| crystal | space group | system | theory | workfunction [eV] |
|---|---|---|---|---|
| Ta₃Ge₂ | P4/mbm, No. 127 | (100) surface plane, 13.6 Å film | DFT-HSE06 | 4.4 |